First-principles data

r2SCAN predicts that an O atom (bonded to 2 In and 2 Zn; 2.91 Å from the defect) at an O vacancy (charge +2; the missing O was bonded to 3 In; nearest metals In at 2.5 Å, In at 2.5 Å, In at 2.5 Å, In at 3.3 Å and Zn at 3.4 Å) in In-Ga-Zn oxide (amorphous, 2:1:2 metal atomic ratio) (remark: not checked against measurements; a learned potential made the glass; includes a lasting rearrangement of the glass; without the cell's charged background, about 0.2 eV higher per unit of positive charge; with the core hole its sign may differ) has an O 1s BE shift (initial state only) vs. mean O BE of the defect-free film of 0.49 eV and an initial-state contribution to the O 1s binding energy shift, referenced to the same atom with no defect present of 0.01 eV.
harmonic transition-state theory on RPBE//rev-vdW-DF2 gives the reaction HCHO* → CH2* + O* on Si-terminated tetragonal MoSi2(112) (remark: the surface itself rearranges) a log10 of the forward rate constant in s⁻¹ at 200 °C of 3.7, a log10 of the forward rate constant in s⁻¹ at 300 °C of 5.4, a log10 of the forward rate constant in s⁻¹ at 400 °C of 6.6, a log10 of the backward rate constant in site⁻¹ s⁻¹ at 300 °C and unit coverages of -0.8 and a reactive sticking coefficient at 300 °C (log10) of -2.3.
PBE0-D3(BJ)//ωB97X-D3(BJ) predicts that the protonolysis reaction MoO₂Br₂(g) + N₂H₄(g) → MoO₂(NH₂NH)Br(g) + HBr(g) (remark: the same calculation in ωB97M-V missed its lab check on transition metals' reaction enthalpies) has a ΔH of reaction at 298 K of 19.2 kJ/mol.
detailed balance with unit sticking on r2SCAN+rVV10//rev-vdW-DF2 predicts that HCl adspecies on the Si termination of NiSi₂(111) (remark: the same calculation in rev-vdW-DF2 missed its lab check on binding energies) has a log10(k_des/s⁻¹) at 200 °C of 12.0, a log10(k_des/s⁻¹) at 300 °C of 12.2 and a log10(k_des/s⁻¹) at 400 °C of 12.4.
scalar-relativistic r2SCAN predicts that a single gas-phase pair of neutral P and Se atoms (lowest electronic state found, head-on collision, vs. center-of-mass energy) (remark: not checked against measurements) has a turning-point distance for a collision energy of 1000 eV of 0.505 Å and a turning-point distance for a collision energy of 3000 eV of 0.3321 Å.
r2SCAN gives wurtzite Al0.75Sc0.25N with Si on 2.08% of the cation sites and C on 2.08% of the anion sites (stress-free, one quasi-random Al35Sc12SiCN47 cell, single domain) (remark: the same calculation in r2SCAN+rVV10 missed its lab check) a d33 of 14.4 pm/V, a d31 of -5.3 pm/V, a d15 of -2.3 pm/V and an effective d33,f of a film clamped by its substrate, along c of 9.02 pm/V.
r2SCAN predicts that an O atom (bonded to 2 In, 1 Ga and 1 Zn; 3.69 Å from the defect) at an O vacancy holding one H (charge -1; as H on metal; the missing O was bonded to 1 In, 1 Ga and 1 Zn; nearest metals Ga at 1.4 Å, In at 1.7 Å, Zn at 2.2 Å, Zn at 3.3 Å and In at 3.5 Å) in InGaZnO₄ with an amorphous structure (remark: such values missed their lab check; a learned potential made the glass; metals trap two of the electrons, and in HSE06 such forms are almost never as stable as charge +1) has a ¹⁷O quadrupolar coupling constant C_Q of -2.49 MHz and a quadrupole asymmetry parameter η of 0.69.
harmonic transition-state theory on optB88-vdW//rev-vdW-DF2 predicts that the decomposition of surface-bound CH₃CHCH₂ to surface-bound CH₃CHCH and hydrogen adatom on Ru(101̄1) (remark: the same calculation in rev-vdW-DF2 missed its lab check on barriers) has a log10 of the forward rate constant in s⁻¹ at 200 °C of 10.0, a log10 of the forward rate constant in s⁻¹ at 300 °C of 10.6, a log10 of the forward rate constant in s⁻¹ at 400 °C of 11.0, a log10 of the backward rate constant in site⁻¹ s⁻¹ at 300 °C and unit coverages of 7.0 and a reactive sticking coefficient at 300 °C (log10) of 0.0.
r2SCAN+rVV10 gives the etch step (*C)3SiF + HF(g) → (*C)2SiF2 + *CH (HF breaking the Si-C back bond) on 4H-SiC(0001):H (1 H per top Si) (0.98 nm² surface cell) (remark: on the hexagonally stacked one of this polytype's two terraces) a change in outward dipole moment per cell from the initial surface to the adsorbed products of -0.03 e Å.
rev-vdW-DF2 predicts that the TiSi(210) surface reaction CH₃NH₂* → CH₃NH* + H* (Si-terminated slab, cell edges b < c < a) (remark: not checked against measurements) has a ΔE of reaction with adsorbates at infinite separation of 0.23 eV.
HSE06 predicts that the Al_N substitution in the TiN(001)/amorphous Al₂O₃/TiN(001) sandwich (d = 1.8 Å from the electrode's outermost plane, interface 1, 1 Al + 5 Ti coordination, 8.6×10¹³ cm^-2) (remark: one site in one model; the defect moves or rebonds away from this site; includes a wider rearrangement of the stack; only its sign was checked against measurements) has an electron Schottky barrier shift (positive if the effective work function rises) of -0.32 eV.
LAK on r2SCAN geometries predicts that an O atom (bonded to 1 In and 2 Ga; 2.72 Å from the defect) at an O vacancy (charge 0; the missing O was bonded to 2 In and 1 Ga; nearest metals In at 1.6 Å, In at 1.8 Å, In at 2.7 Å, Ga at 2.8 Å and Ga at 3.4 Å) in In-Ga-Zn oxide (amorphous, 2:1:1 metal atomic ratio) (remark: such values missed their lab check; a learned potential made the glass) has a ¹⁷O quadrupolar coupling constant C_Q of 4.33 MHz.